Calculated properties

The Co_i defect in α-aluminum oxide (charge +1, spin 1, about S6 symmetry, nucleus: Co with 6 O at 2.05 Å and 2 Al at 2.18 Å, part of the defect and with the most spin) was studied in r2SCAN on HSE06 geometries (remark: transition-metal guests' couplings missed their lab check; the orbital term is left out, and may be large; in a test radical the isotropic part was over 25% off the all-electron value), where its isotropic ⁵⁹Co hyperfine coupling a equals -168 MHz and its axial ⁵⁹Co hyperfine coupling b (A∥ = a + 2b) equals -18.7 MHz.